Computed values

WV₂SiGe₅ (space group P1, no. 1), uniaxially strained by -1.2% along [010] | PET-MAD-S 1.6 (machine-learned potential) | energy relative to the unstrained structure 1.787 meV per atom | stress along the uniaxial loading direction (positive for tension) -3.425 GPa
Ta2Si (space group I4/mcm), -0.8% uniaxial strain along [100] | PET-MAD-S 1.6 (machine-learned potential) | energy relative to the unstrained structure 0.869 meV per atom | stress along the uniaxial loading direction (positive for tension) -2.138 GPa